MgZnTe2 (P-4m2); r²SCAN+rVV10 and r²SCAN (remark: signs depend on the cell's orientation); piezoelectric constant d15: -2.8 pC/N; piezoelectric constant d31: -0.7 pC/N